| Compound | Case | Theory | Remark | Result |
|---|---|---|---|---|
| the reaction Me-amd* → CH3NC(CH3)NCH2* + H* on Al/Sc-terminated Al3Sc(111) | Me-amd: N,N'-dimethylacetamidinate | rev-vdW-DF2 | - | d(C–H) at the transition state for the bond being cleaved 1.93 angstrom; modulus of the imaginary harmonic frequency of the transition structure on a rigid slab 399 1/cm; net QTAIM charge on the adsorbate in the transition state -2.66 e; zero-point energy correction to the forward activation energy -0.19 eV |
| reaction Ir(MeCp)(chd)* + O* → Ir(cyclo[C(CH2)CHCHCHCH])(chd)* + OH* on Ir(111) precovered with 5.0 O per nm² | 1.61 nm² cell, chd: 1,3-cyclohexadiene | rev-vdW-DF2 | - | d(C–H) at the transition state for the bond being cleaved 1.33 angstrom; TS H···O distance (bond formation) 1.26 angstrom; modulus of the imaginary harmonic frequency of the transition structure on a rigid slab 1026 1/cm; net QTAIM charge on the adsorbate in the transition state -0.42 e; zero-point energy correction to the forward activation energy -0.12 eV |
| the reaction HCHO* → HCO* + H* on Mo(110) | - | rev-vdW-DF2 | - | d(C–H) at the transition state for the bond being cleaved 1.62 angstrom; modulus of the imaginary harmonic frequency of the transition structure on a rigid slab 959 1/cm; net QTAIM charge on the adsorbate in the transition state -1.17 e; zero-point energy correction to the forward activation energy -0.13 eV |
| surface reaction CH2CHC(O)CHCC_ads → CHCHC(O)CHCC_ads + H_ads on single-crystal Rh(211) | - | rev-vdW-DF2 | - | d(C–H) at the transition state for the bond being cleaved 1.67 angstrom; modulus of the imaginary harmonic frequency of the transition structure on a rigid slab 776 1/cm; net QTAIM charge on the adsorbate in the transition state -0.99 e; zero-point energy correction to the forward activation energy -0.13 eV |
| surface reaction CH3CH2CHC_ads → CH3CHCHC_ads + H_ads on single-crystal Ni(111) | - | rev-vdW-DF2 | - | d(C–H) at the transition state for the bond being cleaved 1.50 angstrom; modulus of the imaginary harmonic frequency of the transition structure on a rigid slab 941 1/cm; net QTAIM charge on the adsorbate in the transition state -0.50 e; zero-point energy correction to the forward activation energy -0.16 eV |
| reaction tmeda* + O* → CH3N(CH3)CH2CHN(CH3)CH3* + OH* on Co(0001) | tmeda: tetramethylethylenediamine | rev-vdW-DF2 | a lower path, on which other bonds change too, may exist | d(C–H) at the transition state for the bond being cleaved 1.49 angstrom; TS H···O distance (bond formation) 1.16 angstrom; modulus of the imaginary harmonic frequency of the transition structure on a rigid slab 1043 1/cm; net QTAIM charge on the adsorbate in the transition state -0.91 e; zero-point energy correction to the forward activation energy -0.15 eV |
| CH3CHCH* → CH2CHCH* + H* on the Al-terminated RuAl(100) surface | - | rev-vdW-DF2 | - | d(C–H) at the transition state for the bond being cleaved 1.47 angstrom; modulus of the imaginary harmonic frequency of the transition structure on a rigid slab 1344 1/cm; net QTAIM charge on the adsorbate in the transition state -1.48 e; zero-point energy correction to the forward activation energy -0.15 eV |
| CH(ad) + O(ad) → C(ad) + OH(ad) on (111)-oriented Cu | - | rev-vdW-DF2 | - | d(C–H) at the transition state for the bond being cleaved 1.40 angstrom; TS H···O distance (bond formation) 1.26 angstrom; modulus of the imaginary harmonic frequency of the transition structure on a rigid slab 1607 1/cm; net QTAIM charge on the adsorbate in the transition state -1.26 e; zero-point energy correction to the forward activation energy -0.13 eV |